Compound & Case & Functional & Remark & Result \\
\hline
Cu2O(100) with 5.6 bridging OH per nm² (a model of copper's native oxide) & reaction HfCp2Cl2 → Hf(C5H5)2Cl* + Cl* (HfCp2Cl2 = dichlorobis(cyclopentadienyl)hafnium), 1.43 nm² cell & r2SCAN+rVV10 & - & d$_{TS}$(Hf–O) of the bond formed in the reaction 2.15 Å; d$_{TS}$(Cl–Cu) of the bond formed in the reaction 2.59 Å; d$_{TS}$(Hf–Cl) of the bond cleaved in the reaction 3.38 Å; lower limit of the transition-state imaginary frequency 19 cm^-1 \\
bare rutile TiO2(110) & reaction HfCl4 → HfCl3* + Cl* (dissociative adsorption), 1.15 nm² cell & r2SCAN+rVV10 & sensitive to the slab's thickness & transition-state interatomic distance of the Hf–O bond made in the reaction 1.93 Å; transition-state interatomic distance of the Cl–Ti bond made in the reaction 2.28 Å; d(Hf–Cl) at the TS (bond cleaved) 3.37 Å; lower limit of the transition-state imaginary frequency 24 cm^-1 \\